DFT results

Compound, Symmetry, Method, Density [g/cm³], Energy above competing phases [meV/atom], Cohesive energy [eV/atom]
KYHf3CN4, P63mc, r2SCAN, 8.82, 48, 6.63